* P63mc CdS(10-10) on P63/mmc MnTe(10-10): r2SCAN+rVV10 work of separation 0.704 J/m2, shortest interatomic distance across the interface 2.50 angstrom, interface dipole potential step ΔV -0.287 eV
* R-3 La4Ti3O12(10-14) on F-43m ZnSe(100): r2SCAN+rVV10 work of separation 0.897 J/m2, shortest interatomic distance across the interface 1.94 angstrom, interface dipole potential step ΔV -1.46 eV
* hexagonal Mg(10-10)/hexagonal AlN(10-10), coincidence cell 3: r2SCAN+rVV10 (remark: this method failed a lab check: work of separation) work of separation 1.65 J/m2
* fcc Cu(100)/L12 CuAu3(100): r2SCAN+rVV10 work of separation 3.21 J/m2, shortest interatomic distance across the interface 2.45 angstrom, work function difference (Cu minus CuAu3) -0.345 eV
* tetragonal Zr3Ge(110)/hexagonal Mg(10-10), coincidence cell 3: r2SCAN+rVV10 work of separation 2.27 J/m2, shortest interatomic distance across the interface 2.88 angstrom, work function difference (Zr3Ge minus Mg) 0.162 eV
* fcc Cu(111)/cubic TmAu(111): r2SCAN+rVV10 work of separation 2.68 J/m2, shortest interatomic distance across the interface 2.59 angstrom, work function difference (Cu minus TmAu) 1.30 eV
* MAX-phase Ti2AlN(10-10)/hexagonal ZnO(10-10): r2SCAN+rVV10 (remark: this method failed a lab check: work of separation) work of separation 1.51 J/m2
* tetragonal InGaP2(001) [zincblende (100)]/orthorhombic BaNb2O6(021): r2SCAN+rVV10 work of separation 0.631 J/m2, shortest interatomic distance across the interface 1.91 angstrom, interface dipole potential step ΔV 2.01 eV